First-principles data

r2SCAN+rVV10 run on diamond(100)-(2×1), with one H on each dimer atom, after replacing 4.0 H per nm² by Cl, 1.01 nm² cell (remark: from a provisional projection) finished: mean Cl-C ICOHP (added Cl bonded to 1 C) = -7.74 eV, mean Cl-C bond order ICOBI (added Cl bonded to 1 C) = 0.93